Simulation summary

4H-silicon carbide in P6_3mc, silicon vacancy neighboring a chlorine substitutional on carbon (V_Si–Cl_C), 4H polytype, charge +1, spin 1, on the hexagonal site of Si and the quasi-cubic site of C, about Cs symmetry, nucleus: C with 3 Si at 1.82 to 1.83 Å, 3.33 Å from the atom with the most spin / HSE06 hybrid DFT / smallest-magnitude principal component of the carbon-13 HFC tensor 36.7 MHz / intermediate-magnitude principal value of the ¹³C hyperfine tensor 37.8 MHz / largest-magnitude principal value of the ¹³C hyperfine tensor 94.7 MHz / core spin-polarisation contribution to the ¹³C Fermi contact term -21.8 MHz